Relaxed structures from a DFT study of CH2OH adsorbed on Rh(211) precovered with 1.7 (MeCp) per nm²

They can include metastable forms and reference structures, such as a clean host or a free molecule. Learned potentials proposed many of the starting structures, and made any amorphous part.

A slab (C19H24ORh120), relaxed in rev-vdW-DF2 with the first 60 atoms held:
164
Lattice="13.4753 0 0 -2.6951 13.2031 0 0 0 25" pbc="T T F"
Rh 6.738 0 6
Rh -0.27 1.32 6
Rh 6.199 2.641 6
Rh -0.808 3.961 6
Rh 5.66 5.281 6
Rh -1.347 6.601 6
Rh 5.121 7.922 6
Rh -1.887 9.242 6
Rh 4.582 10.562 6
Rh -2.426 11.883 6
Rh 2.156 0.44 6.778
Rh 8.624 1.76 6.778
Rh 1.617 3.081 6.778
Rh 8.085 4.401 6.778
Rh 1.078 5.721 6.778
Rh 7.546 7.042 6.778
Rh 0.539 8.362 6.778
Rh 7.007 9.682 6.778
Rh 0 11.002 6.778
Rh 6.468 12.323 6.778
Rh 11.05 0.88 7.556
Rh 4.043 2.2 7.556
Rh 10.511 3.521 7.556
Rh 3.504 4.841 7.556
Rh 9.972 6.161 7.556
Rh 2.965 7.482 7.556
Rh 9.433 8.802 7.556
Rh 2.426 10.122 7.556
Rh 8.894 11.443 7.556
Rh 1.887 12.763 7.556
Rh 0 0 8.334
Rh 6.468 1.32 8.334
Rh -0.539 2.641 8.334
Rh 5.929 3.961 8.334
Rh -1.078 5.281 8.334
Rh 5.39 6.601 8.334
Rh -1.617 7.922 8.334
Rh 4.851 9.242 8.334
Rh -2.156 10.562 8.334
Rh 4.312 11.883 8.334
Rh 8.894 0.44 9.112
Rh 1.887 1.76 9.112
Rh 8.355 3.081 9.112
Rh 1.347 4.401 9.112
Rh 7.816 5.721 9.112
Rh 0.808 7.042 9.112
Rh 7.277 8.362 9.112
Rh 0.27 9.682 9.112
Rh 6.738 11.002 9.112
Rh -0.269 12.323 9.112
Rh 4.312 0.88 9.89
Rh 10.78 2.2 9.89
Rh 3.773 3.521 9.89
Rh 10.241 4.841 9.89
Rh 3.234 6.161 9.89
Rh 9.702 7.482 9.89
Rh 2.695 8.802 9.89
Rh 9.163 10.122 9.89
Rh 2.156 11.443 9.89
Rh 8.624 12.763 9.89
Rh 5.646 5.268 10.645
Rh 5.106 7.917 10.646
Rh 6.726 0.001 10.661
Rh 13.199 1.317 10.66
Rh 6.184 2.636 10.669
Rh 12.648 3.957 10.661
Rh 12.11 6.599 10.66
Rh 11.569 9.242 10.662
Rh 4.563 10.568 10.659
Rh 11.033 11.883 10.661
Rh 2.142 0.421 11.423
Rh 8.611 1.748 11.429
Rh 1.598 3.07 11.401
Rh 8.063 4.396 11.428
Rh 1.058 5.718 11.385
Rh 7.523 7.02 11.418
Rh 0.518 8.371 11.397
Rh 6.977 9.677 11.398
Rh -0.03 11.011 11.424
Rh 6.453 12.343 11.42
Rh 11.053 0.885 12.182
Rh 4.05 2.181 12.2
Rh 10.513 3.521 12.215
Rh 3.501 4.843 12.194
Rh 9.97 6.156 12.187
Rh 2.967 7.484 12.17
Rh 9.437 8.791 12.193
Rh 2.424 10.145 12.204
Rh 8.892 11.463 12.196
Rh 1.885 12.761 12.193
Rh -0.002 0.011 13.038
Rh 6.465 1.31 13.026
Rh -0.536 2.65 13.025
Rh 5.923 3.961 13.039
Rh -1.074 5.284 13.039
Rh 5.384 6.593 12.996
Rh -1.613 7.913 13.033
Rh 4.82 9.242 13.011
Rh 11.306 10.569 13.032
Rh 4.308 11.89 13.019
Rh 1.857 1.79 13.683
Rh 8.327 3.071 13.672
Rh 1.343 4.425 13.698
Rh 0.783 7.025 13.693
Rh 7.232 8.376 13.677
Rh 0.239 9.655 13.691
Rh 6.705 10.966 13.663
Rh 7.742 5.731 13.844
Rh 8.84 0.412 13.903
Rh -0.327 12.31 13.85
Rh 10.783 2.183 14.439
Rh 3.712 3.524 14.413
Rh 2.632 8.742 14.441
Rh 9.1 10.103 14.396
Rh 4.24 0.89 14.476
Rh 10.165 4.835 14.46
Rh 3.218 6.14 14.46
Rh 9.629 7.49 14.46
Rh 2.095 11.413 14.468
Rh 8.583 12.707 14.485
H 5.197 7.294 15.509
C 8.747 1.084 16.026
C 7.897 5.843 16.004
C -0.192 12.323 16.027
C 6.152 12.859 15.989
O 4.407 7.196 16.109
C 3.748 8.48 16.134
H 5.306 12.18 16.115
H 7.812 1.628 16.175
H 4.492 9.287 16.224
C 3.125 0.451 16.274
C 10.081 1.641 16.341
C 8.93 4.817 16.253
H 6.866 5.661 16.329
C 8.561 7.138 16.293
H -1.929 11.049 16.27
C 0.909 11.349 16.27
C 7.542 12.472 16.347
H -2.294 12.783 16.263
C 10.976 0.497 16.511
H 8.66 3.805 16.543
C 10.179 5.463 16.546
C 4.52 0.286 16.567
H 2.523 1.308 16.583
C 9.954 6.914 16.575
H 8.007 8.019 16.621
H 0.698 10.322 16.576
H 7.401 10.328 16.586
C -1.562 12.034 16.598
C 2.123 12.056 16.563
H -1.565 7.778 16.849
H 11.927 0.57 17.038
H 10.202 2.533 16.961
H 11.043 4.999 17.026
H 3.045 8.456 16.981
H 5.156 1.028 17.052
C 7.829 11.205 17.106
H 3.001 11.629 17.052
H 10.564 8.902 17.151
H 8.911 11.045 17.228
C 10.893 7.86 17.264
H -1.52 12.045 17.705
H 7.379 11.248 18.116
H 10.949 7.627 18.343

A slab (C19H24ORh120), relaxed in rev-vdW-DF2 with the first 60 atoms held:
164
Lattice="13.4753 0 0 -2.6951 13.2031 0 0 0 25" pbc="T T F"
Rh 6.738 0 6
Rh -0.27 1.32 6
Rh 6.199 2.641 6
Rh -0.808 3.961 6
Rh 5.66 5.281 6
Rh -1.347 6.601 6
Rh 5.121 7.922 6
Rh -1.887 9.242 6
Rh 4.582 10.562 6
Rh -2.426 11.883 6
Rh 2.156 0.44 6.778
Rh 8.624 1.76 6.778
Rh 1.617 3.081 6.778
Rh 8.085 4.401 6.778
Rh 1.078 5.721 6.778
Rh 7.546 7.042 6.778
Rh 0.539 8.362 6.778
Rh 7.007 9.682 6.778
Rh 0 11.002 6.778
Rh 6.468 12.323 6.778
Rh 11.05 0.88 7.556
Rh 4.043 2.2 7.556
Rh 10.511 3.521 7.556
Rh 3.504 4.841 7.556
Rh 9.972 6.161 7.556
Rh 2.965 7.482 7.556
Rh 9.433 8.802 7.556
Rh 2.426 10.122 7.556
Rh 8.894 11.443 7.556
Rh 1.887 12.763 7.556
Rh 0 0 8.334
Rh 6.468 1.32 8.334
Rh -0.539 2.641 8.334
Rh 5.929 3.961 8.334
Rh -1.078 5.281 8.334
Rh 5.39 6.601 8.334
Rh -1.617 7.922 8.334
Rh 4.851 9.242 8.334
Rh -2.156 10.562 8.334
Rh 4.312 11.883 8.334
Rh 8.894 0.44 9.112
Rh 1.887 1.76 9.112
Rh 8.355 3.081 9.112
Rh 1.347 4.401 9.112
Rh 7.816 5.721 9.112
Rh 0.808 7.042 9.112
Rh 7.277 8.362 9.112
Rh 0.27 9.682 9.112
Rh 6.738 11.002 9.112
Rh -0.269 12.323 9.112
Rh 4.312 0.88 9.89
Rh 10.78 2.2 9.89
Rh 3.773 3.521 9.89
Rh 10.241 4.841 9.89
Rh 3.234 6.161 9.89
Rh 9.702 7.482 9.89
Rh 2.695 8.802 9.89
Rh 9.163 10.122 9.89
Rh 2.156 11.443 9.89
Rh 8.624 12.763 9.89
Rh 13.192 1.323 10.652
Rh 6.182 2.642 10.664
Rh 12.653 3.962 10.67
Rh 5.647 5.277 10.665
Rh 12.114 6.599 10.663
Rh 5.109 7.915 10.66
Rh 11.571 9.229 10.659
Rh 4.561 10.555 10.657
Rh 11.031 11.882 10.65
Rh 4.023 13.199 10.655
Rh 2.127 0.451 11.415
Rh 8.605 1.764 11.392
Rh 1.596 3.076 11.425
Rh 8.069 4.409 11.415
Rh 1.063 5.724 11.429
Rh 7.53 7.027 11.421
Rh 0.529 8.334 11.421
Rh 6.987 9.666 11.399
Rh -0.028 10.995 11.399
Rh 6.439 12.314 11.394
Rh 11.051 0.892 12.17
Rh 4.045 2.203 12.19
Rh 10.514 3.54 12.206
Rh 3.51 4.834 12.217
Rh 9.969 6.169 12.197
Rh 2.967 7.476 12.185
Rh 9.429 8.804 12.232
Rh 2.425 10.105 12.188
Rh 8.889 11.444 12.181
Rh 1.889 12.773 12.188
Rh 13.461 0.007 13.016
Rh 6.467 1.316 13.026
Rh 12.929 2.64 13.04
Rh 5.932 3.954 13.04
Rh 12.387 5.293 13.03
Rh 5.391 6.595 13.033
Rh 11.857 7.921 13.021
Rh 4.846 9.236 13.037
Rh 11.316 10.563 13.005
Rh 4.307 11.882 13.042
Rh 8.878 0.419 13.694
Rh 8.344 3.039 13.674
Rh 1.321 4.398 13.671
Rh 7.238 8.376 13.682
Rh 0.232 9.704 13.67
Rh 6.69 11 13.69
Rh -0.294 12.293 13.674
Rh 1.827 1.731 13.825
Rh 7.763 5.698 13.837
Rh 0.75 7.043 13.905
Rh 10.736 2.14 14.412
Rh 3.224 6.173 14.44
Rh 9.129 10.132 14.446
Rh 2.1 11.432 14.393
Rh 4.244 0.837 14.46
Rh 3.705 3.492 14.476
Rh 10.175 4.795 14.49
Rh 9.632 7.478 14.472
Rh 2.639 8.829 14.471
Rh 8.568 12.719 14.468
H -2.255 11.858 15.657
C 1.971 1.682 15.983
C 7.924 5.724 15.997
C 0.955 6.41 16.04
C 0.441 7.745 15.992
H -0.61 8.012 16.103
C 9.345 11.68 16.094
H 0.338 5.522 16.193
H 9.212 10.486 16.219
C 3.054 0.713 16.266
H 0.938 1.451 16.268
H 7.92 2.877 16.279
C 2.559 3.01 16.261
C 9.003 4.749 16.319
H 6.889 5.498 16.286
C 8.495 7.062 16.268
C 1.548 8.667 16.318
C 2.399 6.47 16.353
O 10.646 12.048 16.439
C 2.741 7.89 16.535
H 7.88 7.92 16.543
C 4.268 1.416 16.582
C 3.954 2.853 16.562
H 1.943 3.853 16.566
C 10.206 5.491 16.584
C 9.891 6.919 16.573
H 0.156 12.885 16.563
H 1.374 9.655 16.75
H 6.395 1.279 16.93
C 8.675 3.399 16.892
H 4.859 7.824 16.935
H 8.664 12.024 16.895
H 9.563 2.751 16.958
H 2.876 5.714 16.988
H 4.583 3.592 17.064
H 11.089 5.081 17.078
H 10.511 7.674 17.058
H 4.122 9.425 17.168
H 2.819 12.961 17.173
C 5.455 0.848 17.303
C 3.956 8.345 17.288
H 8.258 3.518 17.911
H 5.388 1.066 18.385
H 3.838 8.131 18.366

A slab (C19H24ORh120), relaxed in rev-vdW-DF2 with the first 60 atoms held:
164
Lattice="13.4753 0 0 -2.6951 13.2031 0 0 0 25" pbc="T T F"
Rh 6.738 0 6
Rh -0.27 1.32 6
Rh 6.199 2.641 6
Rh -0.808 3.961 6
Rh 5.66 5.281 6
Rh -1.347 6.601 6
Rh 5.121 7.922 6
Rh -1.887 9.242 6
Rh 4.582 10.562 6
Rh -2.426 11.883 6
Rh 2.156 0.44 6.778
Rh 8.624 1.76 6.778
Rh 1.617 3.081 6.778
Rh 8.085 4.401 6.778
Rh 1.078 5.721 6.778
Rh 7.546 7.042 6.778
Rh 0.539 8.362 6.778
Rh 7.007 9.682 6.778
Rh 0 11.002 6.778
Rh 6.468 12.323 6.778
Rh 11.05 0.88 7.556
Rh 4.043 2.2 7.556
Rh 10.511 3.521 7.556
Rh 3.504 4.841 7.556
Rh 9.972 6.161 7.556
Rh 2.965 7.482 7.556
Rh 9.433 8.802 7.556
Rh 2.426 10.122 7.556
Rh 8.894 11.443 7.556
Rh 1.887 12.763 7.556
Rh 0 0 8.334
Rh 6.468 1.32 8.334
Rh -0.539 2.641 8.334
Rh 5.929 3.961 8.334
Rh -1.078 5.281 8.334
Rh 5.39 6.601 8.334
Rh -1.617 7.922 8.334
Rh 4.851 9.242 8.334
Rh -2.156 10.562 8.334
Rh 4.312 11.883 8.334
Rh 8.894 0.44 9.112
Rh 1.887 1.76 9.112
Rh 8.355 3.081 9.112
Rh 1.347 4.401 9.112
Rh 7.816 5.721 9.112
Rh 0.808 7.042 9.112
Rh 7.277 8.362 9.112
Rh 0.27 9.682 9.112
Rh 6.738 11.002 9.112
Rh -0.269 12.323 9.112
Rh 4.312 0.88 9.89
Rh 10.78 2.2 9.89
Rh 3.773 3.521 9.89
Rh 10.241 4.841 9.89
Rh 3.234 6.161 9.89
Rh 9.702 7.482 9.89
Rh 2.695 8.802 9.89
Rh 9.163 10.122 9.89
Rh 2.156 11.443 9.89
Rh 8.624 12.763 9.89
Rh 12.117 6.597 10.649
Rh 11.569 9.242 10.65
Rh 13.195 1.319 10.662
Rh 6.189 2.633 10.661
Rh 12.654 3.956 10.67
Rh 5.641 5.275 10.66
Rh 5.101 7.918 10.656
Rh 4.563 10.562 10.663
Rh 11.033 11.886 10.662
Rh 4.028 13.201 10.66
Rh 2.139 0.459 11.423
Rh 8.61 1.744 11.42
Rh 1.605 3.071 11.429
Rh 8.067 4.384 11.401
Rh 1.053 5.721 11.434
Rh 7.527 7.033 11.382
Rh 0.515 8.338 11.424
Rh 6.988 9.685 11.391
Rh -0.03 10.997 11.402
Rh 6.44 12.332 11.423
Rh 11.047 0.883 12.193
Rh 4.044 2.202 12.185
Rh 10.524 3.503 12.207
Rh 3.5 4.846 12.207
Rh 9.977 6.161 12.168
Rh 2.962 7.476 12.185
Rh 9.428 8.797 12.195
Rh 2.429 10.11 12.192
Rh 8.891 11.468 12.198
Rh 1.886 12.777 12.19
Rh 13.47 0.004 13.023
Rh 6.463 1.324 13.034
Rh -0.538 2.629 13.026
Rh 5.927 3.968 13.032
Rh 12.381 5.282 13.028
Rh 5.394 6.608 13.034
Rh 11.849 7.924 13.009
Rh 4.854 9.232 13.024
Rh 11.301 10.567 13.029
Rh 4.306 11.883 13.043
Rh 8.32 3.098 13.69
Rh 1.321 4.396 13.675
Rh 7.779 5.728 13.69
Rh 7.267 8.346 13.688
Rh 0.234 9.692 13.682
Rh 6.718 10.967 13.672
Rh -0.295 12.284 13.669
Rh 8.837 0.427 13.841
Rh 1.834 1.738 13.904
Rh 0.726 7.046 13.902
Rh 3.777 3.499 14.436
Rh 10.151 4.877 14.443
Rh 9.106 10.096 14.408
Rh 2.101 11.426 14.396
Rh 4.268 0.827 14.476
Rh 10.718 2.203 14.464
Rh 3.173 6.154 14.453
Rh 9.653 7.495 14.45
Rh 2.636 8.809 14.453
Rh 8.558 12.728 14.488
H 11.794 7.289 15.619
C 9.021 0.472 16.005
C 1.811 0.97 15.987
C 1.792 2.401 16.04
H 0.935 0.331 16.096
C 0.981 7.149 16.058
H 0.889 2.995 16.197
C 10.98 5.571 16.174
O 11.019 7.016 16.18
H 7.988 0.251 16.301
C 3.181 0.527 16.314
C 9.6 1.808 16.271
H 11.998 5.163 16.29
C 2.039 6.138 16.286
C 1.636 8.458 16.314
H 6.324 10.824 16.282
C 7.402 12.695 16.323
C 3.154 2.883 16.351
C 3.998 1.69 16.537
C 3.284 6.807 16.533
H 0 6.965 16.51
C 11.306 0.229 16.579
C 10.999 1.659 16.564
H 8.989 2.667 16.553
H 1.796 5.127 16.607
C 3.039 8.254 16.558
H 1.075 9.334 16.648
H 0.693 12.744 16.736
H 5.967 2.49 16.916
H 5.009 9.054 16.851
C 7.075 11.348 16.898
H 11.631 2.41 17.041
H 3.317 3.76 16.989
H 10.314 5.276 17
H 4.175 6.36 16.98
H 3.706 10.255 17.03
H 7.965 10.703 16.97
H 9.49 13.016 17.075
C 3.985 9.208 17.221
H 5.801 0.749 17.253
C 5.286 1.719 17.306
H 6.65 11.466 17.913
H 3.994 9.043 18.315
H 5.091 1.946 18.371
